Computed values

Q: What does r2SCAN give for the recoil ejection of GeF from the surface of initially clean asymmetric-dimer Ge(100)-p(2×2) with HF added to a coverage of 1.6 × 10¹⁴ cm⁻² (kick along the outward normal to the group GeF as a whole, which has 3 Ge-Ge bonds to the surface and whose Ge lies 1.68 Å below the highest atom, 1.28 nm² cell at 0 K) (remark: Bader's method divides the host's own bonds unreliably)?
A: The atoms-in-molecules (AIM) charge on the kicked Ge before the impulse is 0.63 e and the average net atomic charge (Bader) per Ge atom bonded to it before the recoil is applied is 0.06 e.